compound, functional, result, lab value
F-43m YPtSb(110) on Fm-3m KH(100), r2SCAN+rVV10 with HSE06 band edges, ΔE_v (YPtSb relative to KH) 3.88 eV; ΔE_c (YPtSb relative to KH) 0.0198 eV, -
tetragonal CaHCl (001)/monoclinic BiVO₄ (111̄) interface, r2SCAN+rVV10 with HSE06 band edges, ΔE_v (CaHCl relative to BiVO₄) -0.659 eV; ΔE_c (CaHCl relative to BiVO₄) 1.12 eV, -
P-3m1 AgScSe2(10-10) on P63mc ZnO(0001)A, r2SCAN+rVV10 with HSE06 band edges, ΔE_v (AgScSe₂ relative to ZnO) 1.94 eV; ΔE_c (AgScSe₂ relative to ZnO) 0.771 eV, -
P63/mmc SrCuAs(0001) on R-3m LaCuO2(01-12), r2SCAN+rVV10 with HSE06 band edges, ΔE_v (SrCuAs relative to LaCuO₂) 2.76 eV; ΔE_c (SrCuAs relative to LaCuO₂) -0.535 eV, -
cubic GeTe (110)/tetragonal CuGaTe₂ (110) interface, r2SCAN+rVV10 with HSE06 band edges, ΔE_v (GeTe relative to CuGaTe₂) 0.388 eV; ΔE_c (GeTe relative to CuGaTe₂) -0.530 eV, -
P-3m1 MgO2H2(0001) on Pn-3m SiC2N4(111), r2SCAN+rVV10 with HSE06 band edges, ΔE_v (MgO₂H₂ relative to SiC₂N₄) -1.01 eV; ΔE_c (MgO₂H₂ relative to SiC₂N₄) -0.0345 eV, -
"cubic KI (110)/hexagonal WSe₂ (0001) interface, lattice match 2", r2SCAN+rVV10 with HSE06 band edges, ΔE_v (KI relative to WSe₂) -0.900 eV; ΔE_c (KI relative to WSe₂) 2.40 eV, -
"monoclinic Ta₂O₅ (110)/rhombohedral Al₂O₃ (011̄2) interface, lattice match 2", r2SCAN+rVV10 with HSE06 band edges, ΔE_v (Ta₂O₅ relative to Al₂O₃) 0.512 eV; ΔE_c (Ta₂O₅ relative to Al₂O₃) -3.00 eV, -
HfO₂ (110) (Pca2₁)/cubic Ge (110) interface, r2SCAN+rVV10 with HSE06 band edges, ΔE_v (HfO₂ relative to Ge) -4.12 eV; ΔE_c (HfO₂ relative to Ge) 1.25 eV, "the interface of Ge with HfO2: valence band offset = 3 eV (Ge's edge is the higher, MOCVD film, internal photoemission), conduction band offset = 2.2 eV (HfO2's edge is the higher, film, oxide grown by MBE, internal photoemission)"
tetragonal BaSe₃ (100)/cubic SrS (100) interface, r2SCAN+rVV10 with HSE06 band edges, ΔE_v (BaSe₃ relative to SrS) 0.00288 eV; ΔE_c (BaSe₃ relative to SrS) -1.56 eV, -
cubic GeTe (100)/tetragonal SnO (001) interface, r2SCAN+rVV10 with HSE06 band edges, ΔE_v (GeTe relative to SnO) 0.180 eV; ΔE_c (GeTe relative to SnO) 0.219 eV, -
trigonal CaO₂H₂ (0001)/hexagonal GaS (0001) interface, r2SCAN+rVV10 with HSE06 band edges, ΔE_v (CaO₂H₂ relative to GaS) -0.0333 eV; ΔE_c (CaO₂H₂ relative to GaS) 3.83 eV, -
rhombohedral CdCN₂ (112̄0)/tetragonal ThSiO₄ (100) interface, r2SCAN+rVV10 with HSE06 band edges, ΔE_v (CdCN₂ relative to ThSiO₄) 1.97 eV; ΔE_c (CdCN₂ relative to ThSiO₄) -1.23 eV, -
P-3m1 SnS2(0001) on P42/nmc ZrO2(101), r2SCAN+rVV10 with HSE06 band edges, ΔE_v (SnS₂ relative to ZrO₂) 0.419 eV; ΔE_c (SnS₂ relative to ZrO₂) -2.99 eV, -
monoclinic PbTi₃O₇ (001)/cubic BAs (111)B interface, r2SCAN+rVV10 with HSE06 band edges, ΔE_v (PbTi₃O₇ relative to BAs) -2.88 eV; ΔE_c (PbTi₃O₇ relative to BAs) -1.35 eV, -
"cubic KBr (110)/cubic ThNiSn (110) interface, lattice match 2", r2SCAN+rVV10 with HSE06 band edges, ΔE_v (KBr relative to ThNiSn) -4.22 eV; ΔE_c (KBr relative to ThNiSn) 1.06 eV, -